DFT results

the gas-phase protolysis SiHCl2F + HF → SiHClF2 + HCl was studied in ωB97M-V//ωB97X-D3(BJ), where its Eckart tunnelling factor κ at 100 °C for the highest TS equals 1.1, its Eckart tunnelling factor κ at 200 °C for the highest TS equals 1, its Eckart tunnelling factor κ at 300 °C for the highest TS equals 1 and its Eckart tunnelling factor κ at 400 °C for the highest TS equals 1.

Within ωB97M-V//ωB97X-D3(BJ), Pt(CH3)2(CO)2 + AlH3 → PtH(CH3)(CO)2 + AlH2(CH3) (gas-phase ligand exchange) is found to have an Eckart tunnelling factor κ at 100 °C for the highest TS of 1, an Eckart tunnelling factor κ at 200 °C for the highest TS of 1, an Eckart tunnelling factor κ at 300 °C for the highest TS of 1 and an Eckart tunnelling factor κ at 400 °C for the highest TS of 1.